Calculated properties

DFT (PBEsol) gives Cu5Zn4Ga [P4/mmm] a formation enthalpy of -0.09 eV atom⁻¹. DFT (PBEsol) gives Ru5CoNi2 [I4/mmm] a formation enthalpy of 0.18 eV atom⁻¹. DFT (LDA) gives VIr4Ni3 [I4/mmm] (remark: doubtful: it includes the strain energy of another functional's geometry) a formation enthalpy of -0.18 eV atom⁻¹. DFT (PBEsol) predicts that TaPd7 [I4/mmm] has a formation enthalpy of -0.34 eV atom⁻¹. DFT (LDA) gives SnSi4Ge4C [Cm] a formation enthalpy of 0.21 eV atom⁻¹. HSE06+D3(BJ) predicts that LuHI2 [P6_3/mmc] (remark: doubtful: it includes the strain energy of another functional's geometry) has a formation enthalpy of -1.55 eV atom⁻¹. DFT (LDA) predicts that CaHfPb2O6 [F-43m] (remark: doubtful: it includes the strain energy of another functional's geometry) has a formation enthalpy of -2.31 eV atom⁻¹. SCAN+rVV10 gives Na3Ca3Sb2Bi [P-62m] a formation enthalpy of -0.84 eV atom⁻¹. GAM gives SrPtCu4 [P-6m2] a formation enthalpy of -0.06 eV atom⁻¹. DFT (LDA) predicts that RuNiCu3Al5 [P4mm] (remark: doubtful: it includes the strain energy of another functional's geometry) has a formation enthalpy of -0.44 eV atom⁻¹. PET-MAD-S 1.6 (machine-learned potential) predicts that ZrVMo2N4 [P3m1] has a formation enthalpy of -0.90 eV atom⁻¹. DFT (r2SCAN) gives ScAlTa2O8 [P2] (remark: doubtful: it includes the strain energy of another functional's geometry) a formation enthalpy of -3.35 eV atom⁻¹. DFT (PBEsol) gives HfSn2SiO8 [Pmmm] a formation enthalpy of -2.34 eV atom⁻¹. DFT (r2SCAN) predicts that Y2AuAg3 [P4mm] has a formation enthalpy of -0.50 eV atom⁻¹. DFT (r2SCAN) gives La2Rh3Zn [R-3m] a formation enthalpy of -0.75 eV atom⁻¹. DFT (r2SCAN) predicts that V2RhPt [P4/mmm] has a formation enthalpy of -0.51 eV atom⁻¹. optB88-vdW predicts that Ag2NiSnS4 [I-4] (remark: doubtful: it includes the strain energy of another functional's geometry) has a formation enthalpy of -0.32 eV atom⁻¹. rMS-RPBEl gives VS2H [R3m] (remark: doubtful: it includes the strain energy of another functional's geometry) a formation enthalpy of -0.49 eV atom⁻¹. In experiments on SiC (P63mc), the formation enthalpy is -65.2 kJ/mol (6H, 298 K). optB88-vdW predicts that 6H-SiC [P63mc] (started as P63mc (form 1)) (remark: doubtful: it includes the strain energy of another functional's geometry) has a formation enthalpy of -0.30 eV atom⁻¹. hybrid DFT (HSE06) predicts that Cs3SO4F [P-43m] has a formation enthalpy of -2.14 eV atom⁻¹. DFT (LDA) gives NiSiP2 [P-4m2] a formation enthalpy of -0.32 eV atom⁻¹. TM gives NbWS5 [P2_1/m] (remark: doubtful: it includes the strain energy of another functional's geometry) a formation enthalpy of -0.87 eV atom⁻¹. r2SCAN+rVV10 gives NbSn3Se8 [P3m1] a formation enthalpy of -0.54 eV atom⁻¹. DFT (r2SCAN) gives Ag7Co3 [C2/m] a formation enthalpy of 0.16 eV atom⁻¹.